Calculations on the (001) surface of arsenopyrite-type rhodium diantimonide (d_slab = 9.0 Å) with hybrid DFT (HSE06) yield a computed band gap of 0.00 eV.
With hybrid DFT (HSE06), we obtain for a Ge_N center in Lu2C3N6 (R32) (substitution level 1/18) a substitution energy E_sub of 4.47 eV.
With PET-OMat-S (machine-learned potential), we obtain for a C_i (q = 0) center in Zr4C3Si (P63/mmc) (64-atom supercell, referenced to the pure elements) a ΔEf of 0.66 eV.
With DFT (r2SCAN), we obtain for a V_Si (q = 0) center (8-fold site) in PtZrSi2 (P21/m) (calculated in a cell of 32 atoms) a density of states N(E) averaged over approximately EF ± 0.4 eV of 0.339 states/eV per atom.
With vdW-DF-C09, we obtain for a neutral O interstitial in Sn3Se4 (R-3m) (28-atom cell) a density of states N(E) averaged over approximately EF ± 0.4 eV of 0.376 states/eV per atom.
With DFT-PBEsol, we obtain for the (110) surface of LaAu2 (Imma) (7.8 Å film) an electron work function of 3.48 eV.
Calculations on a N_P (q = 0) center in InB4N4P (R3m) (40-atom supercell, referenced to the pure elements) with DFT-PBEsol yield a ΔEf of -1.64 eV.
With r2SCAN+SOC, we obtain for the (11-20) surface of Nb4InC2P (P-6m2) (8.0 Å film) a density of states N(E) averaged over approximately EF ± 0.2 eV of 0.603 states/eV per atom.
Calculations on a Ti_Ga (q = 0) center in GaPdRhTi (I-4m2) (calculated in a cell of 32 atoms) with HSE12s (remark: doubtful: the average over energy may be far from the value at the Fermi level itself, and can even change the other way) yield a density of states N(E) averaged over approximately EF ± 0.4 eV of 0.321 states/eV per atom.
With DFT-PBEsol, we obtain for Al2In4N3AsP2 (R3) a volume per atom of 18.3 Å^3/atom.
With hybrid DFT (HSE06), we obtain for Gd2Pd6In (P-3m1) a volume per atom of 19.1 Å^3/atom.
Calculations on a Ca_Mg center in RhMg2Sr (Cmcm) (substitution level 1/16) with SG4 (remark: doubtful: it includes the strain energy of another functional's geometry) yield a substitution energy E_sub of 0.31 eV.